MoWLa₂N₆ in Pmm2, +2.4% [010] uniaxial strain, lateral dimensions fixed / RPBE (remark: doubtful) / DOS within ~0.2 eV of EF 0.086 states/eV per atom
Ir₅Ge₂Si₃ in P4/mmm / PBEsol / enthalpy of formation -0.3 eV per atom